Calculated properties

1. Mn3Sn2Se2 (R-3m): SevenNet-l3i5 (machine-learned potential) V/N 18.0 A^3/atom
2. Rb3AlF6 (I4/m): PBEsol V/N 17.2 A^3/atom
3. MoCo3Si4 (R3): BLYP V/N 12.9 A^3/atom
4. W2Ru3Ni (Cm): HSE06 V/N 13.8 A^3/atom
5. Pb5CdSeTe5 (P3m1), -1.6% biaxial strain in the (0001) plane: PBEsol V/N 31.0 A^3/atom
6. Ba2SbBr (R-3m): HSEsol V/N 40.9 A^3/atom
7. WSn3Se8 (P2/m): rev-vdW-DF2 V/N 25.2 A^3/atom
8. argyrodite Li6PO5Cl: SevenNet-0 (machine-learned potential) V/N 11.1 A^3/atom
9. Ta5WRu6 (Immm): PBEsol V/N 15.3 A^3/atom
10. NpP2 (P4/nmm): r2SCAN V/N 19.2 A^3/atom
11. In2SiSTe2 (I4mm): PBEsol V/N 27.3 A^3/atom
12. BaSrScRuO6 (F-43m): r2SCAN (remark: not the ground state) V/N 13.1 A^3/atom
13. Pd6NiBi (P4/mmm), +1% strain applied along the [001] axis: LDA V/N 14.8 A^3/atom
14. CoAuCu2In8 (I4/mmm): MS-PBEl V/N 21.1 A^3/atom
15. Ti4CrMoPt2 (P4/mmm): HSE06 V/N 15.0 A^3/atom
16. YGeNO2 (Imma): r2SCAN+rVV10 V/N 10.8 A^3/atom